{"formula": "amorphous SiO2 surface model (OH coverage = 4.1 nm⁻²)", "case": "band of the O-H stretch of weakly hydrogen-bonded OH bonded to Si (the higher in wavenumber of 2 such; one mode per cell) at the reacting site before the step O-H* + O-MoCl4* → (O)2MoCl3* + HCl (earlier: MoCl5 binds at O-H and loses Cl as HCl), in-plane cell area of 1.5 nm²", "xc": "rev-vdW-DF2", "remark": "not checked against measurements; one small patch, and a learned potential made the glass", "infrared intensity (per cell, field normal to the surface) [km/mol]": 74}
{"formula": "Si(001)-2×1 with all other surface sites capped by H", "case": "band of the twist of BH2 bonded to two Si (mixed with the wag of H bonded to B and Si; one mode per cell) at the reacting site after the step B2H6(g) → BH3* + BH3(g) (at the two atoms of one dimer (bare Si and bare Si)), in-plane cell area of 2.4 nm²", "xc": "DFT-PBEsol", "remark": "not checked against measurements; the product may have lower forms; rough, from few k-points", "infrared intensity (per cell, summed over both in-plane directions) [km/mol]": 0.0}
{"formula": "β-Si3N4(0001) with surface densities of 6.0 nm⁻² for NH2 and 6.0 nm⁻² for NH", "case": "band of the scissor of NH2 bonded to Si (7 modes per cell) at the reacting site before the step N-H* + MoCl5 → N-MoCl4* + HCl, in-plane cell area of 1.5 nm²", "xc": "r2SCAN+rVV10", "remark": "not checked against measurements", "infrared intensity (per cell, field normal to the surface) [km/mol]": 210}